Simulation summary

| compound | system | method | remark | result |
|---|---|---|---|---|
| the gas-phase reaction MoCl5 + C6H5OH → Mo(OC6H5)Cl4 + HCl | second reactant: a molecular model of a phenolic hydroxyl; surface modeled: an oxidised carbon mask, or a resist | transition-state theory with Eckart tunneling on PW6B95-D3(BJ)//ωB97X-D3(BJ) | not checked against measurements | log₁₀[k∞(100 °C)/(cm³ molec⁻¹ s⁻¹)] -17.5; log₁₀[k∞(200 °C)/(cm³ molec⁻¹ s⁻¹)] -17.1; log₁₀[k∞(300 °C)/(cm³ molec⁻¹ s⁻¹)] -16.9; log₁₀[k∞(400 °C)/(cm³ molec⁻¹ s⁻¹)] -16.7 |
| gas-phase formation of BCl2NHN(CH3)2 and HCl from BCl3 and (CH3)2NNH2 by protonolysis | - | transition-state theory with Eckart tunneling on ωB97M-V//ωB97X-D3(BJ) | this method missed its lab check on rates | log₁₀[k∞(100 °C)/(cm³ molec⁻¹ s⁻¹)] -16.4; log₁₀[k∞(200 °C)/(cm³ molec⁻¹ s⁻¹)] -16.1; log₁₀[k∞(300 °C)/(cm³ molec⁻¹ s⁻¹)] -15.8; log₁₀[k∞(400 °C)/(cm³ molec⁻¹ s⁻¹)] -15.6 |
| bimolecular gas-phase exchange WCl6 + BH3 → WHCl5 + BH2Cl | - | transition-state theory with Eckart tunneling on r2SCAN-D4//ωB97X-D3(BJ) (ωB97X-V for some structures) | not checked against measurements; one step's saddle wasn't found in DFT | log₁₀[k∞(100 °C)/(cm³ molec⁻¹ s⁻¹)] -14.9; log₁₀[k∞(200 °C)/(cm³ molec⁻¹ s⁻¹)] -14.3; log₁₀[k∞(300 °C)/(cm³ molec⁻¹ s⁻¹)] -13.8; log₁₀[k∞(400 °C)/(cm³ molec⁻¹ s⁻¹)] -13.5 |
| gas-phase silylation reaction Zn(C2H5)2 + Si2H6 → Zn(C2H5)(SiH3) + SiH3CH2CH3 | - | transition-state theory with Eckart tunneling on CCSD(T)//ωB97X-D3(BJ) | not checked against measurements; its basis overbinds saddles with such heavy atoms, so the barrier is probably too low | log₁₀[k∞(100 °C)/(cm³ molec⁻¹ s⁻¹)] -34.8; log₁₀[k∞(200 °C)/(cm³ molec⁻¹ s⁻¹)] -30.6; log₁₀[k∞(300 °C)/(cm³ molec⁻¹ s⁻¹)] -27.9; log₁₀[k∞(400 °C)/(cm³ molec⁻¹ s⁻¹)] -25.9 |
| the gas-phase oxidative addition RhCp + NH3 → RhH(NH2)Cp | - | transition-state theory with Eckart tunneling on r2SCAN-D4//ωB97X-D3(BJ) | the same calculation in ωB97M-V missed its lab check on rates; needs a change of spin, so may be far slower; may be far slower at low pressure | common logarithm of the limiting high-pressure second-order rate constant in cm³/(molecule·s) at 100 °C via the triplet pathway -9.3; common logarithm of the limiting high-pressure second-order rate constant in cm³/(molecule·s) at 200 °C via the triplet pathway -9.5; common logarithm of the limiting high-pressure second-order rate constant in cm³/(molecule·s) at 300 °C via the triplet pathway -9.9; common logarithm of the limiting high-pressure second-order rate constant in cm³/(molecule·s) at 400 °C via the triplet pathway -10.1 |
| the gas-phase reaction HfCp2Cl2 + Si(OH)(CH3)(OSiH3)2 → Hf(OSi(CH3)(OSiH3)2)Cp2Cl + HCl | second reactant: a molecular model of a silanol beside a methyl; surface modeled: a low-k organosilicate | transition-state theory with Eckart tunneling on PW6B95-D3(BJ)//ωB97X-D3(BJ) | not checked against measurements; overstated, as the saddle lies below the reactants | log₁₀[k∞(100 °C)/(cm³ molec⁻¹ s⁻¹)] -16.2; log₁₀[k∞(200 °C)/(cm³ molec⁻¹ s⁻¹)] -16.6; log₁₀[k∞(300 °C)/(cm³ molec⁻¹ s⁻¹)] -16.8; log₁₀[k∞(400 °C)/(cm³ molec⁻¹ s⁻¹)] -16.9 |
| gas-phase reaction Hf(CH3O)3Cp + cyclo[OSiH2OSiH2] → Hf(OSiH2OSiH2OCH3)(CH3O)2Cp | second reactant: a molecular model of a siloxane ring of two Si; surface modeled: silica | transition-state theory with Eckart tunneling on PW6B95-D3(BJ)//ωB97X-D3(BJ) | not checked against measurements; in ωB97M-V at 300 °C it's limited by collisions, so only an upper bound; overstated, as the saddle lies below the reactants | log₁₀[k∞(100 °C)/(cm³ molec⁻¹ s⁻¹)] -9.6; log₁₀[k∞(200 °C)/(cm³ molec⁻¹ s⁻¹)] -9.5; log₁₀[k∞(300 °C)/(cm³ molec⁻¹ s⁻¹)] -9.5; log₁₀[k∞(400 °C)/(cm³ molec⁻¹ s⁻¹)] -9.5 |
| the gas-phase oxidative addition Rh(C2H4)2(acac) + NH3 → RhH(C2H4)2(acac)(NH2) | acac: acetylacetonate | transition-state theory with Eckart tunneling on ωB97M-V//ωB97X-D3(BJ) | this method missed its lab check on rates; may be far slower at low pressure | log₁₀[k∞(100 °C)/(cm³ molec⁻¹ s⁻¹)] -35.5; log₁₀[k∞(200 °C)/(cm³ molec⁻¹ s⁻¹)] -30.7; log₁₀[k∞(300 °C)/(cm³ molec⁻¹ s⁻¹)] -27.6; log₁₀[k∞(400 °C)/(cm³ molec⁻¹ s⁻¹)] -25.3 |
| the gas-phase protolysis HfI4 + CH3OH → Hf(CH3O)I3 + HI | - | transition-state theory with Eckart tunneling on ωB97M-V//ωB97X-D3(BJ) | this method missed its lab check on rates | log₁₀[k∞(100 °C)/(cm³ molec⁻¹ s⁻¹)] -14.2; log₁₀[k∞(200 °C)/(cm³ molec⁻¹ s⁻¹)] -14.1; log₁₀[k∞(300 °C)/(cm³ molec⁻¹ s⁻¹)] -14.0; log₁₀[k∞(400 °C)/(cm³ molec⁻¹ s⁻¹)] -13.9 |
| the gas-phase reaction Hf(CH3O)(MeCp)2(CH3) + Si(OH)(NH2)3 → Hf(OSi(NH2)3)(CH3O)(MeCp)(CH3) + MeCpH | second reactant: a molecular model of a silanol on nitride; surface modeled: silicon nitride; MeCpH: 1-methylcyclopentadiene | transition-state theory with Eckart tunneling on PW6B95-D3(BJ)//ωB97X-D3(BJ) | not checked against measurements | log₁₀[k∞(100 °C)/(cm³ molec⁻¹ s⁻¹)] -24.0; log₁₀[k∞(200 °C)/(cm³ molec⁻¹ s⁻¹)] -22.6; log₁₀[k∞(300 °C)/(cm³ molec⁻¹ s⁻¹)] -21.6; log₁₀[k∞(400 °C)/(cm³ molec⁻¹ s⁻¹)] -20.9 |
| gas-phase abstraction Si(CH3)3(N(CH3)2) + OH → Si(CH2)(CH3)2(N(CH3)2) + H2O | - | transition-state theory with Eckart tunneling on PW6B95-D3(BJ)//ωB97X-D3(BJ) | - | log₁₀[k∞(100 °C)/(cm³ molec⁻¹ s⁻¹)] -12.1; log₁₀[k∞(200 °C)/(cm³ molec⁻¹ s⁻¹)] -12.4; log₁₀[k∞(300 °C)/(cm³ molec⁻¹ s⁻¹)] -12.5; log₁₀[k∞(400 °C)/(cm³ molec⁻¹ s⁻¹)] -12.6 |
| oxidative addition reaction Mo(CO)5 + CH3CH2I → Mo(C2H5)I(CO)5 in the gas phase | - | transition-state theory with Eckart tunneling on r2SCAN-D4//ωB97X-D3(BJ) | the same calculation in ωB97M-V missed its lab check on rates; may be far slower at low pressure; backside and radical paths weren't searched | log₁₀[k∞(100 °C)/(cm³ molec⁻¹ s⁻¹)] -22.6; log₁₀[k∞(200 °C)/(cm³ molec⁻¹ s⁻¹)] -21.0; log₁₀[k∞(300 °C)/(cm³ molec⁻¹ s⁻¹)] -19.9; log₁₀[k∞(400 °C)/(cm³ molec⁻¹ s⁻¹)] -19.1 |